Computed values

| formula | symmetry | functional | remark | alloy formation enthalpy from the P4/mmm parent compounds Ti₃MoCo₂ and Ti₃NbCo₂ [meV per atom] |
|---|---|---|---|---|
| Ti₆NbMoCo₄ | I4/mmm | DFT (LDA) | doubtful: it includes the strain energy of another functional's geometry | 10.21 |